First-principles data

K3Ta3O6(BO3)2 in P-62m by hybrid DFT (HSE06) => calculated VBM–CBM gap 4.23 eV; vs experimental value: band gap = 4.1 eV (powder, solid-state synthesis, later study)
NaInS2 in R-3m by DD-RSH-CAM with spin-orbit coupling => calculated VBM–CBM gap 3.45 eV; vs experimental value: band gap = 2.3 eV
Sr7Ti9P4O16 in Amm2 by DFT (r2SCAN) => calculated VBM–CBM gap 0.00 eV
CsZnSb in P63/mmc by DD-RSH-CAM with spin-orbit coupling => calculated VBM–CBM gap 1.02 eV